Calculated properties

When InKP (P-1, no. 2) is calculated with PBEsol (remark: doubtful: it relaxed to a cell whose proportions differ from the given one's by over 8%), the harmonic mean of the directional hole effective masses is 0.932 m_e.

When WMoS3Se (C2/m) is calculated with r²SCAN+D3(BJ), the harmonic mean of the directional hole effective masses is 0.779 m_e.

We ran LDA on ordered GaP0.6As0.4 (Imm2, no. 44) and found that its harmonic mean of the directional hole effective masses is 0.147 m_e.

We ran PBEsol+D3(BJ) on a two-dimensional structure of AlPSiS (P3m1, no. 156) (thickness of 2 layers) and found that its harmonic mean of the directional hole effective masses is 2.944 m_e.